C dangling bond (backed by three Si, a C adatom over a second-layer C) near the interface of SiO2 on the polar faces of 4H-SiC (model 2), 0.5 Å into the amorphous SiO2 from interface 1, the Si face, (0001), of 4H-SiC against SiO2, total charge 0, reaction: C• + H2 → C-H + H by r²SCAN (remark: one path at one site in one model; the released atom ends up bonded, not free; the same calculation in HSE06 missed its lab check) => energy of the initial state relative to the neutral dangling bond alone and H2 in the gas 0.41 eV, energy of the transition state relative to the neutral dangling bond alone and H2 in the gas 0.65 eV, energy of the final state relative to the neutral dangling bond alone and H2 in the gas -2.25 eV